With r²SCAN+SOC, we obtain for SnAgPd<sub>2</sub> (P4/mmm, #123) a theoretical band gap of 0.00 eV.

Calculations on elemental lead (Pb) (Im-3m, #229) with WC yield a theoretical band gap of 0.00 eV. In the lab, Pb (phase not stated) shows a band gap of 0 eV (a metal, no gap).

With HSEsol, we obtain for GaInSe<sub>2</sub>Te (Cm, #8) a theoretical band gap of 0.00 eV.

With B3PW91, we obtain for Sc<sub>3</sub>B<sub>2</sub>N<sub>5</sub> (I-4m2, #119) a theoretical band gap of 2.25 eV.

Calculations on Rb2AgCuTe2 (P-6m2) with HSE06 yield a theoretical band gap of 1.26 eV.

Calculations on Al<sub>3</sub>RuTa<sub>2</sub> (P6<sub>3</sub>/mmc, #194) with rSCAN yield a theoretical band gap of 0.00 eV.

Calculations on BeHg<sub>2</sub>Te<sub>3</sub> (I4/mmm, #139) with HSEsol yield a theoretical band gap of 0.00 eV.

Calculations on Al<sub>3</sub>CuNiPdY<sub>3</sub> (P-6, #174) with TM yield a theoretical band gap of 0.00 eV.

With LDA, we obtain for Se<sub>3</sub>S (C2, #5) (C2 ordered phase, 0% dissimilar pairs) a theoretical band gap of 1.33 eV.

With B3PW91, we obtain for ordered Mg<sub>0.8</sub>Hg<sub>0.2</sub>S (R-3m, #166) a theoretical band gap of 2.16 eV.

With HSEsol, we obtain for C<sub>3</sub>H<sub>3</sub>BrN<sub>2</sub>O<sub>3</sub> (P2<sub>1</sub>/m, #11) (+1% (100) biaxial strain) a theoretical band gap of 4.30 eV.

With SG4, we obtain for NbP2 (C2/m) (-2% biaxial strain in the (010) plane) a theoretical band gap of 0.00 eV.

Calculations on Al<sub>3</sub>Pd<sub>5</sub> (Cmmm, #65) with mBEEF yield a theoretical band gap of 0.00 eV.

Calculations on CoTa<sub>4</sub>Ti<sub>5</sub> (P4/mmm, #123) with HSE06 yield a theoretical band gap of 0.00 eV.

With AM05, we obtain for RuLa<sub>3</sub>Mg (Pm-3m, #221) (+1% (001) biaxial strain, out-of-plane dimension fixed) a theoretical band gap of 0.00 eV.

Calculations on CdGeO3 (R-3c) (at 20 GPa) with LDA yield a theoretical band gap of 1.93 eV.

With WC, we obtain for Zr2Ta3Cr (R-3m) (-1.2% uniaxial strain along [1-100]) a theoretical band gap of 0.00 eV.

With SCAN, we obtain for silver tantalate (AgTaO<sub>3</sub>) (C2/m, #12) (at p = 6 GPa) a theoretical band gap of 2.11 eV.

Calculations on MgCdGe2O4 (Pmm2) with sX-LDA yield a theoretical band gap of 0.89 eV.

With SCAN0, we obtain for silicon(IV) selenide (SiSe<sub>2</sub>) (Ibam, #72) (uniaxial [100] strain of +1.5%) a theoretical band gap of 3.82 eV. In the lab, unstrained SiSe2 (phase not stated) shows a band gap of 2.4 eV.

With PBEsol, we obtain for BaNiGe2 (Cmcm) (on the lattice of BaNiSn2) a theoretical band gap of 0.00 eV.

With r²SCAN+D3(BJ), we obtain for C<sub>6</sub>H<sub>4</sub>ClN<sub>3</sub> (P-1, #2) a theoretical band gap of 2.99 eV.

With HSE03, we obtain for Pd<sub>6</sub>Cd<sub>2</sub>B (Fm-3m, #225) a theoretical band gap of 0.00 eV.

With HSE06, we obtain for barium chromate(VI) (BaCrO<sub>4</sub>) (I4<sub>1</sub>/a, #88) (at p = 10 GPa) a theoretical band gap of 4.10 eV. Experiment gives BaCrO4 (Pnma) at ambient pressure a band gap of 2.6 eV.